Simulation summary

At the r²SCAN level, Cd2SiO4 in I-42m shows a net magnetic moment of 0.0 μB/atom.
At the r²SCAN+rVV10 level, cubic antiperovskite Ba3SbN in Pm-3m shows a volume of 33 Å³/atom.
According to anisotropic Eliashberg theory in PBEsol, PdAsSe in No. 198 has a superconducting temperature by anisotropic Eliashberg theory of 0.9 K.
At the r²SCAN+rVV10 level, SrCO₃ in No. 160 shows a computed band gap of 5.1 eV.
At the r²SCAN level, Y₅In₃ in No. 193 shows a root-mean-square Fermi velocity of 1.53 10⁵ m/s.
According to r²SCAN, LiAsO2 in P21 (remark: without LO-TO splitting) has a highest zone-center phonon frequency of 811 cm-1.
According to r²SCAN, Ba2LuSbO6 in Fm-3m (remark: without LO-TO splitting) has a highest zone-center phonon frequency of 757 cm-1.
At the GGA-PBEsol level, AcAgBi₂ in No. 129 shows a logarithmic mean energy of the phonons that couple of 6.1 meV, a London penetration depth without defects of 52 nm, a coherence length without defects of 2022 nm and a product of λ and the phonons' mean square energy of 32 meV².
According to optB86b-vdW, Li₇Cu₄Cl₃ in No. 65 (ISPIN = 1) has a density of 3.13 g/cm³ and a states at Fermi level of 0.169 per eV per atom.
At the linear response in PBEsol level, RuOsSi₂ in No. 225 shows an electron-phonon coupling λ of 0.16.
At the r²SCAN+rVV10 level, Ca₃PbF₄ in No. 123 shows a volume of 18 Å³/atom.
At the r²SCAN+rVV10 level, Ag₄CuI₄Br in No. 4 shows a volume of 32 Å³/atom.